Simulation summary

orthorhombic In2Al3As3P2 (Imm2) was studied in DFT-PBEsol, where its lowest optical phonon at the zone centre (negative if imaginary) equals 52.32 cm⁻¹.
triclinic Cu2InGaSe3S (P1) was studied in HISS, where its lowest optical phonon at the zone centre (negative if imaginary) equals 66.10 cm⁻¹.
orthorhombic Sr2PtP (Amm2) was studied in PET-OMat-S (machine-learned potential), where its lowest optical phonon at the zone centre (negative if imaginary) equals 63.23 cm⁻¹.
trigonal RbHgScF6 (P312) (-2.4% uniaxial deformation along [11-20]) was studied in DFT (r2SCAN), where its lowest optical phonon at the zone centre (negative if imaginary) equals 38.99 cm⁻¹, its mean electronic relative permittivity equals 2.140 and its long-wavelength refractive index (mean over directions) equals 1.463.
Within r²SCAN+D3(BJ), orthorhombic CaZn4SeTe4 (Imm2) is found to have a lowest optical phonon at the zone centre (negative if imaginary) of 15.73 cm⁻¹, a mean electronic relative permittivity of 6.767 and a long-wavelength refractive index (mean over directions) of 2.601.
FrBrCl (C2/m) (at 1 GPa) was studied in DFT (r2SCAN), where its lowest optical phonon at the zone centre (negative if imaginary) equals 18.69 cm⁻¹, its mean electronic relative permittivity equals 3.335 and its long-wavelength refractive index (mean over directions) equals 1.826.
tetragonal Ba3Sc2Cu2O5S2 (I4/mmm) (-1.5% uniaxial deformation along [001]) was studied in DFT (r2SCAN), where its lowest optical phonon at the zone centre (negative if imaginary) equals 43.66 cm⁻¹, its mean electronic relative permittivity equals 5.367 and its long-wavelength refractive index (mean over directions) equals 2.317.
orthorhombic BrF5 (Cmc21) (at a pressure of 1.5 GPa) was studied in r²SCAN+D3(BJ), where its lowest optical phonon at the zone centre (negative if imaginary) equals -44.42 cm⁻¹.
Ca3GaN3 (P4/mmm) was studied in DFT-PBEsol, where its lowest optical phonon at the zone centre (negative if imaginary) equals 116.5 cm⁻¹.
orthorhombic CsKPdCl4 (Pmmm) (-3% isotropic strain within the (001) plane) was studied in DFT (r2SCAN), where its lowest optical phonon at the zone centre (negative if imaginary) equals 56.35 cm⁻¹, its mean electronic relative permittivity equals 2.668 and its long-wavelength refractive index (mean over directions) equals 1.633.
Within DFT-PBEsol, tetragonal ZrMo2B2 (I4/mmm) is found to have a lowest optical phonon at the zone centre (negative if imaginary) of 157.9 cm⁻¹.
Hf3TaN (Pm-3m) was studied in SevenNet-0 (machine-learned potential), where its lowest optical phonon at the zone centre (negative if imaginary) equals 57.15 cm⁻¹.
Within SevenNet-l3i5 (machine-learned potential), Cu3Au-type VIr3 (+1.5% uniaxial deformation along [001]) is found to have a lowest optical phonon at the zone centre (negative if imaginary) of 82.06 cm⁻¹.
Within rVV10, monoclinic TlGaSSe (C2/m) (+1.5% uniaxial deformation along [100]) is found to have a lowest optical phonon at the zone centre (negative if imaginary) of 30.56 cm⁻¹.
tetragonal Ta3Ni2 (I4/mmm) was studied in DFT (r2SCAN), where its lowest optical phonon at the zone centre (negative if imaginary) equals 103.0 cm⁻¹.
Within PET-OMAD-S (machine-learned potential), tetragonal LaSc2Ga3 (P4/mmm) (+1.6% biaxial strain in (001), no Poisson relaxation) is found to have a lowest optical phonon at the zone centre (negative if imaginary) of 75.09 cm⁻¹.
Within PET-MAD-S 1.6 (machine-learned potential), trigonal Ta2Nb2CN (P3m1) is found to have a lowest optical phonon at the zone centre (negative if imaginary) of 46.82 cm⁻¹.
Within MACE-MPA-0+D3(BJ) (machine-learned potential), CdI2-type HfSe2 is found to have a lowest optical phonon at the zone centre (negative if imaginary) of 121.6 cm⁻¹.
Within DFT-PBEsol, tetragonal Sn3GeO8 (P-4m2) (-1% isotropic strain within the (110) plane) is found to have a lowest optical phonon at the zone centre (negative if imaginary) of 49.42 cm⁻¹, a mean electronic relative permittivity of 4.231 and a long-wavelength refractive index (mean over directions) of 2.057.
Within DFT-PBEsol, Ga6AlP3Sb4 (R3m) is found to have a lowest optical phonon at the zone centre (negative if imaginary) of 28.69 cm⁻¹, a mean lattice thermal conductivity at 300 K of 13.66 W/(m K), a lattice thermal conductivity across the c axis at 300 K of 15.51 W/(m K), a lattice thermal conductivity along the c axis at 300 K of 9.961 W/(m K) and a mean lattice thermal conductivity at 300 K with a single isotope of each element of 13.88 W/(m K).
tetragonal AgCuCdSiTe4 (I-4) (+2% biaxial strain in (110), no Poisson relaxation) was studied in DFT (r2SCAN), where its lowest optical phonon at the zone centre (negative if imaginary) equals 37.69 cm⁻¹.
rhombohedral Li2TlAsI6 (R-3) was studied in optB88-vdW, where its lowest optical phonon at the zone centre (negative if imaginary) equals 32.01 cm⁻¹.
hexagonal CuYGe (P63mc) was studied in hybrid DFT (HSE06), where its lowest optical phonon at the zone centre (negative if imaginary) equals 80.19 cm⁻¹.
tetragonal La2ZrInO (P4/mmm) was studied in MACE-MPA-0 (machine-learned potential), where its lowest optical phonon at the zone centre (negative if imaginary) equals 53.31 cm⁻¹.
Within PET-MAD-S 1.6 (machine-learned potential), hexagonal SrZnOS (P63mc) is found to have a lowest optical phonon at the zone centre (negative if imaginary) of 65.31 cm⁻¹, a mean lattice thermal conductivity at 300 K of 4.936 W/(m K), a lattice thermal conductivity across the c axis at 300 K of 5.314 W/(m K), a lattice thermal conductivity along the c axis at 300 K of 4.178 W/(m K) and a mean lattice thermal conductivity at 300 K with a single isotope of each element of 5.013 W/(m K).
Within PET-MAD-S 1.6 (machine-learned potential), trigonal Ga2AlAsBi2 (P3m1) (remark: metallic, and in good metals electrons carry most of the heat; the lattice part leaves out scattering by electrons, so may be too high) is found to have a lowest optical phonon at the zone centre (negative if imaginary) of 35.63 cm⁻¹, a mean lattice thermal conductivity at 300 K of 9.560 W/(m K), a lattice thermal conductivity across the c axis at 300 K of 10.46 W/(m K), a lattice thermal conductivity along the c axis at 300 K of 7.756 W/(m K) and a mean lattice thermal conductivity at 300 K with a single isotope of each element of 9.610 W/(m K).
rhombohedral KInO2 (R-3m) was studied in DFT-PBEsol, where its lowest optical phonon at the zone centre (negative if imaginary) equals 113.2 cm⁻¹, its mean electronic relative permittivity equals 3.933, its long-wavelength refractive index (mean over directions) equals 1.983 and its birefringence (extraordinary less ordinary index) equals -0.183.
Within PET-OMAD-S+D3(BJ) (machine-learned potential), orthorhombic CS2 (Cmce) (at a pressure of 1.5 GPa) (remark: doubtful: it relaxed to a cell whose proportions differ from the given one's by over 8%) is found to have a lowest optical phonon at the zone centre (negative if imaginary) of 53.59 cm⁻¹.
Within DFT (r2SCAN), trigonal PbCdSnSe3 (P3m1) is found to have a lowest optical phonon at the zone centre (negative if imaginary) of 40.44 cm⁻¹.
Within GFN1-xTB (tight binding), trigonal AlB3P2As2 (P3m1) is found to have a lowest optical phonon at the zone centre (negative if imaginary) of -25.46 cm⁻¹.
Within DFT (r2SCAN), orthorhombic Rb3K3Hg3Te2Se (Imm2) (at a pressure of 3 GPa) is found to have a lowest optical phonon at the zone centre (negative if imaginary) of 13.49 cm⁻¹, a mean electronic relative permittivity of 6.192 and a long-wavelength refractive index (mean over directions) of 2.488.
Within Hartree-Fock, trigonal MgHgZnSe3 (P3m1) (-3% isotropic strain within the (11-20) plane) is found to have a lowest optical phonon at the zone centre (negative if imaginary) of 35.85 cm⁻¹.